Calculated properties

ordered Hf0.5Zr0.5O2 (No. 7), F_O-F_O pair, atomically ordered alloy, global-minimum geometry for each charge state q
functional: r2SCAN
remark: the pair may not be bound; not checked against measurements
relaxation volume ΔV_rel of the +2 charge state, Fermi energy at the valence band edge: 1.4 Å³
relaxation volume in charge state +2 with the Fermi level at the conduction band minimum: 5.6 Å³
sensitivity of the defect formation energy to biaxial tensile strain in the (001) plane, charge state +2, electron chemical potential at the VBM: -31 meV/%
formation energy change per unit tensile strain under [100] uniaxial stress, q = +2, E_F at the valence band maximum: -51 meV/%

wurtzite AlN, Hf_Al-V_Al pair, charge-state-specific ground-state geometry
functional: r2SCAN
remark: not checked against measurements
relaxation volume ΔV_rel of the -1 charge state, Fermi energy at the valence band edge: 9.3 Å³
relaxation volume in charge state -1 with the Fermi level at the conduction band minimum: 2.6 Å³
sensitivity of the defect formation energy to biaxial tensile strain in the (001) plane, charge state -1, electron chemical potential at the VBM: -461 meV/%
rate of change of the formation energy with uniaxial-stress tensile strain along [100], q = -1, Fermi energy at the valence band edge, lowest value over orientations: -173 meV/%
max. dE_f/dε over orientations (uniaxial stress ∥ [100], tensile ε > 0, q = -1, E_F = E_VBM): -159 meV/%

alpha-quartz SiO2 (P3221), Mg on Si's site next to a vacancy of O, in its lowest form at each charge
functional: HSE06
remark: energies and stresses disagree on it; not checked against measurements
defect relaxation volume for q = 0: 7.8 Å³

α-Co, Re_Co
functional: RPBE
remark: this method missed its lab check
relaxation volume: 2.8 Å³
slope of the defect formation energy versus biaxial strain in the (001) plane (tensile positive): -69 meV/%
formation energy change per unit tensile strain under [100] uniaxial stress: -19 meV/%

4H-SiC, O_C-V_C pair, ground-state configuration along the migration path
functional: r2SCAN
remark: a rival form or path lies close; not checked against measurements
defect relaxation volume for q = 0: -1.3 Å³

diamond cubic Si (Fd-3m), Te on Si's site next to interstitial F, in its lowest form at each charge
functional: HSE06
defect relaxation volume for q = 0: 19.6 Å³

zinc-blende ZnS (F-43m), Cl on S's site, in its lowest form at each charge
functional: HSE06
remark: not checked against measurements
relaxation volume ΔV_rel of the +1 charge state, Fermi energy at the valence band edge: 8.8 Å³
relaxation volume in charge state +1 with the Fermi level at the conduction band minimum: 18.9 Å³
sensitivity of the defect formation energy to biaxial tensile strain in the (001) plane, charge state +1, electron chemical potential at the VBM: -34 meV/%
formation energy change per unit tensile strain under [110] uniaxial stress, q = +1, E_F at the valence band maximum: -17 meV/%

WN (No. 221), F interstitial migration, kick-out configuration with F in place of N at the energy minimum, taken at the highest saddle for 3D migration, with 3 W and 3 N around F
functional: r2SCAN
remark: rough, from a coarse k-mesh
relaxation volume: 11.4 Å³

wurtzite GaN, Ge_Ga-V_Ga pair, charge-state-specific ground-state geometry
functional: r2SCAN
remark: not checked against measurements
defect relaxation volume for q = 0: 0.8 Å³
dE_f/dε for biaxial strain in the (001) plane, tension positive, q = 0: -28 meV/%
strain derivative of the defect formation energy for uniaxial stress along [100] (tensile strain positive), charge state 0, minimum over defect orientations: -27 meV/%
dE_f/dε for uniaxial stress ∥ [100] (ε > 0 in tension, q = 0, max. over orientations): 10 meV/%

Os2Al3 (No. 139), Os_i, lowest-energy non-dumbbell interstitial found, in an open site
functional: r2SCAN
Ω_rel (supercell size: 125 sites): 29.1 Å³
QTAIM charge of the Os interstitial atom: -1.50 e

β-Si3N4 (P63/m), vanadium (V, which isn't a vacancy) on Si's site, in its lowest form at each charge
functional: DD-r2SCAN
remark: not checked against measurements
relaxation volume ΔV_rel of the +1 charge state, Fermi energy at the valence band edge: 3.7 Å³
relaxation volume in charge state +1 with the Fermi level at the conduction band minimum: 5.9 Å³
sensitivity of the defect formation energy to biaxial tensile strain in the (001) plane, charge state +1, electron chemical potential at the VBM: -81 meV/%
rate of change of the formation energy with uniaxial-stress tensile strain along [100], q = +1, Fermi energy at the valence band edge, lowest value over orientations: -38 meV/%
max. dE_f/dε over orientations (uniaxial stress ∥ [100], tensile ε > 0, q = +1, E_F = E_VBM): -15 meV/%

zinc-blende GaAs (No. 216), H_i, charge-state-specific ground-state geometry
functional: r2SCAN
relaxation volume ΔV_rel of the +1 charge state, Fermi energy at the valence band edge: 13.1 Å³
relaxation volume in charge state +1 with the Fermi level at the conduction band minimum: 30.8 Å³
sensitivity of the defect formation energy to biaxial tensile strain in the (001) plane, charge state +1, electron chemical potential at the VBM: -68 meV/%
rate of change of the formation energy with uniaxial-stress tensile strain along [110], q = +1, Fermi energy at the valence band edge, lowest value over orientations: -46 meV/%
max. dE_f/dε over orientations (uniaxial stress ∥ [110], tensile ε > 0, q = +1, E_F = E_VBM): -20 meV/%

bixbyite In2O3 (Ia-3), Al on In's site next to N on O's site, in its lowest form at each charge
functional: r2SCAN
remark: not checked against measurements
defect relaxation volume for q = 0: -9.6 Å³

Ni5Al3 (No. 65), Ni_Al, Al 2b site, a < b
functional: r2SCAN
Ω_rel (supercell size: 192 sites): -3.7 Å³
minimum interatomic distance between the defect atom and Ni: 2.40 Å
Bader charge on the Ni point-defect atom: -0.35 e

CaF2 (No. 225), O_F-V_Ca pair, charge-state-specific ground-state geometry
functional: DD-r2SCAN
remark: not checked against measurements
relaxation volume ΔV_rel of the -2 charge state, Fermi energy at the valence band edge: 19.5 Å³
relaxation volume in charge state -2 with the Fermi level at the conduction band minimum: -3.2 Å³

InGaZnO4 (No. 10), V_Zn-V_Zn pair, chemically ordered cations, lowest-energy relaxed structure in each charge state
functional: HSE06
remark: not checked against measurements
relaxation volume ΔV_rel of the -1 charge state, Fermi energy at the valence band edge: 0.3 Å³
relaxation volume in charge state -1 with the Fermi level at the conduction band minimum: -3.4 Å³

zinc-blende ZnSe, H_i-H_i pair, charge-state-specific ground-state geometry
functional: HSE06
remark: not checked against measurements
defect relaxation volume for q = 0: 6.5 Å³
(dE_f/dε_∥)_min over orientations, (001) biaxial strain, tension positive, q = 0: -28 meV/%
upper bound over defect orientations of the formation energy change per unit tensile biaxial strain in the (001) plane, defect charge 0: -18 meV/%
strain derivative of the defect formation energy for uniaxial stress along [110] (tensile strain positive), charge state 0, minimum over defect orientations: -14 meV/%
dE_f/dε for uniaxial stress ∥ [110] (ε > 0 in tension, q = 0, max. over orientations): -9 meV/%

CaF2-type CoSi2, P_Si-V_Si pair, ground-state configuration along the migration path
functional: PBEsol
remark: not checked against measurements
relaxation volume: -6.6 Å³

HfSiO4 (I41/amd), P on Si's site next to interstitial H, in its lowest form at each charge
functional: HSE06
remark: not checked against measurements
defect relaxation volume for q = 0: 0.0 Å³
dE_f/dε for biaxial strain in the (001) plane, tension positive, q = 0: 14 meV/%
strain derivative of the defect formation energy for uniaxial stress along [100] (tensile strain positive), charge state 0, minimum over defect orientations: -4 meV/%
dE_f/dε for uniaxial stress ∥ [100] (ε > 0 in tension, q = 0, max. over orientations): 17 meV/%

tetragonal rutile SnO2, Cl_i, ground-state configuration along the migration path
functional: PBEsol
remark: a rival form or path lies close; not checked against measurements
relaxation volume ΔV_rel of the +1 charge state, Fermi energy at the valence band edge: 16.8 Å³
relaxation volume in charge state +1 with the Fermi level at the conduction band minimum: 25.4 Å³

zinc-blende AlAs, H_i, charge-state-specific ground-state geometry
functional: DD-r2SCAN
remark: not checked against measurements
relaxation volume ΔV_rel of the +1 charge state, Fermi energy at the valence band edge: 10.4 Å³
relaxation volume in charge state +1 with the Fermi level at the conduction band minimum: 7.5 Å³
sensitivity of the defect formation energy to biaxial tensile strain in the (001) plane, charge state +1, electron chemical potential at the VBM: -53 meV/%
rate of change of the formation energy with uniaxial-stress tensile strain along [110], q = +1, Fermi energy at the valence band edge, lowest value over orientations: -37 meV/%
max. dE_f/dε over orientations (uniaxial stress ∥ [110], tensile ε > 0, q = +1, E_F = E_VBM): -15 meV/%

Ge-I, As_Ge-B_Ge pair, charge-state-specific ground-state geometry
functional: HSE06
defect relaxation volume for q = 0: -22.3 Å³
dE_f/dε for biaxial strain in the (001) plane, tension positive, q = 0: 131 meV/%
strain derivative of the defect formation energy for uniaxial stress along [110] (tensile strain positive), charge state 0, minimum over defect orientations: 64 meV/%
dE_f/dε for uniaxial stress ∥ [110] (ε > 0 in tension, q = 0, max. over orientations): 65 meV/%

B1 TaC, O_i, ground-state configuration along the migration path
functional: r2SCAN
remark: not checked against measurements
relaxation volume: 11.0 Å³

Ta2Si (No. 140), V_Ta
functional: r2SCAN
Ω_rel (supercell size: 192 sites): -4.7 Å³
vacancy-to-nearest-Si distance: 2.54 Å